Calculated properties

According to TASK on r2SCAN geometries, Bi-doped 3C-SiC (F-43m) with 3.7% of the Si sites substituted (1.8×10²¹ cm⁻³) (neutral dopants arranged periodically, fixed undoped r2SCAN cell, without spin-orbit interaction) (remark: not checked against measurements) has a Fermi level above the conduction band edge (undoped host with as many electrons in rigid bands) of 0.761 eV and a density of states at the Fermi level (undoped host with as many electrons in rigid bands) of 4e+21 per eV per cm³.
According to r2SCAN+rVV10, a perovskite-type SrTiO₃/SrZrO₃ superlattice with (111) interfaces (3 cation layers alternating with 1, no applied stress, P1̄ space group) (remark: not checked against measurements) has a share of O in the valence band edge of 0.98, a share of Ti in the conduction band edge of 0.86 and a share of Zr in the conduction band edge of 0.06.